Calculations on Ge in an interstitial position (Ge_i) in baddeleyite (O2Zr) (at the lowest point of the migration energy curve) with r2SCAN (remark: a rival form or path lies close; not checked against measurements) yield a P_min (q = 0), lowest principal value of the elastic dipole tensor P_ij (P > 0 for expansion) of 8.1 eV, an intermediate eigenvalue of the elastic dipole tensor in charge state 0 (positive for lattice expansion) of 17.8 eV and a largest eigenvalue of the defect force-dipole tensor at charge 0 (positive when the defect expands the lattice) of 24.4 eV.
With HSE06, we obtain for a N–vacancy defect pair (N_O–V_Sc) in cubic O3Sc2 (ground-state configuration in each charge state) (remark: not checked against measurements) a P_min (q = +4, E_F at VBM), lowest principal value of the elastic dipole tensor P_ij (P > 0 for expansion) of 7.0 eV, an intermediate principal value of the elastic dipole tensor (positive = expansive) for charge state +4, Fermi level at the VBM of 13.6 eV and a highest principal component of the elastic dipole tensor, P_max (charge state +4, Fermi level at the valence band maximum, positive for expansion of the host) of 19.9 eV.
With DD-r²SCAN, we obtain for La on Hf's site next to Y on Hf's site in HfZrO4 (Pc) (an ordered alloy, in its lowest form at each charge) (remark: not checked against measurements) a P_min (q = 0), lowest principal value of the elastic dipole tensor P_ij (P > 0 for expansion) of 24.7 eV, an intermediate eigenvalue of the elastic dipole tensor in charge state 0 (positive for lattice expansion) of 28.0 eV and a largest eigenvalue of the defect force-dipole tensor at charge 0 (positive when the defect expands the lattice) of 32.5 eV.
With DD-r²SCAN, we obtain for a La–H defect pair (La_Hf–H_i) in hafnon (HfO4Si) (ground-state configuration in each charge state) (remark: the supercell may bias an open shell's anisotropy; not checked against measurements) a P_min (q = +1, E_F at VBM), lowest principal value of the elastic dipole tensor P_ij (P > 0 for expansion) of 25.0 eV, an intermediate principal value of the elastic dipole tensor (positive = expansive) for charge state +1, Fermi level at the VBM of 30.1 eV and a highest principal component of the elastic dipole tensor, P_max (charge state +1, Fermi level at the valence band maximum, positive for expansion of the host) of 35.1 eV.
With r2SCAN, we obtain for a S–Ti defect pair (S_C–Ti_Si) in 4H-CSi (ground-state configuration in each charge state) (remark: not checked against measurements) a P_min (q = +2, E_F at VBM), lowest principal value of the elastic dipole tensor P_ij (P > 0 for expansion) of 1.8 eV, an intermediate principal value of the elastic dipole tensor (positive = expansive) for charge state +2, Fermi level at the VBM of 28.4 eV and a highest principal component of the elastic dipole tensor, P_max (charge state +2, Fermi level at the valence band maximum, positive for expansion of the host) of 28.4 eV.
With r2SCAN, we obtain for Ge on Si's site next to interstitial Li in α-quartz SiO2 (P3221) (in its lowest form at each charge) (remark: not checked against measurements) a P_min (q = -1, E_F at VBM), lowest principal value of the elastic dipole tensor P_ij (P > 0 for expansion) of 2.8 eV, an intermediate principal value of the elastic dipole tensor (positive = expansive) for charge state -1, Fermi level at the VBM of 8.3 eV and a highest principal component of the elastic dipole tensor, P_max (charge state -1, Fermi level at the valence band maximum, positive for expansion of the host) of 14.6 eV.
Calculations on a Ti–vacancy defect pair (Ti_Ga–V_Ga) in monoclinic Ga2O3 (ground-state configuration in each charge state) with DD-r²SCAN (remark: the spin is unsure; the supercell may bias an open shell's anisotropy; not checked against measurements) yield a P_min (q = +1, E_F at VBM), lowest principal value of the elastic dipole tensor P_ij (P > 0 for expansion) of -7.2 eV, an intermediate principal value of the elastic dipole tensor (positive = expansive) for charge state +1, Fermi level at the VBM of 1.8 eV and a highest principal component of the elastic dipole tensor, P_max (charge state +1, Fermi level at the valence band maximum, positive for expansion of the host) of 5.5 eV.
With DD-r²SCAN, we obtain for a Sr–Cu defect pair (Sr_Hf–Cu_i) in m-HfO2 (ground-state configuration in each charge state) (remark: not checked against measurements) a P_min (q = +1, E_F at VBM), lowest principal value of the elastic dipole tensor P_ij (P > 0 for expansion) of 19.2 eV, an intermediate principal value of the elastic dipole tensor (positive = expansive) for charge state +1, Fermi level at the VBM of 24.6 eV and a highest principal component of the elastic dipole tensor, P_max (charge state +1, Fermi level at the valence band maximum, positive for expansion of the host) of 35.2 eV.
With r2SCAN, we obtain for a Cl–Y defect pair (Cl_O–Y_Al) in corundum (Al2O3) (ground-state configuration in each charge state) (remark: not checked against measurements) a P_min (q = +1, E_F at VBM), lowest principal value of the elastic dipole tensor P_ij (P > 0 for expansion) of 27.4 eV, an intermediate principal value of the elastic dipole tensor (positive = expansive) for charge state +1, Fermi level at the VBM of 39.7 eV and a highest principal component of the elastic dipole tensor, P_max (charge state +1, Fermi level at the valence band maximum, positive for expansion of the host) of 44.7 eV.
With DD-r²SCAN, we obtain for a Ga–H defect pair (Ga_Mg–H_i) in B1 MgO (ground-state configuration in each charge state) (remark: not checked against measurements) a P_min (q = 0), lowest principal value of the elastic dipole tensor P_ij (P > 0 for expansion) of 7.2 eV, an intermediate eigenvalue of the elastic dipole tensor in charge state 0 (positive for lattice expansion) of 15.3 eV and a largest eigenvalue of the defect force-dipole tensor at charge 0 (positive when the defect expands the lattice) of 15.3 eV.
Calculations on Sn on In's site next to interstitial H in zinc-blende InP (F-43m) (in its lowest form at each charge) with r2SCAN yield a P_min (q = 0), lowest principal value of the elastic dipole tensor P_ij (P > 0 for expansion) of 2.0 eV, an intermediate eigenvalue of the elastic dipole tensor in charge state 0 (positive for lattice expansion) of 2.0 eV and a largest eigenvalue of the defect force-dipole tensor at charge 0 (positive when the defect expands the lattice) of 8.0 eV.
Calculations on a Mg–Sn defect pair (Mg_Ga–Sn_Ga) in wurtzite GaN (#186) (ground-state configuration in each charge state) with HSE06 (remark: not checked against measurements) yield a P_min (q = 0), lowest principal value of the elastic dipole tensor P_ij (P > 0 for expansion) of 9.3 eV, an intermediate eigenvalue of the elastic dipole tensor in charge state 0 (positive for lattice expansion) of 11.9 eV and a largest eigenvalue of the defect force-dipole tensor at charge 0 (positive when the defect expands the lattice) of 11.9 eV.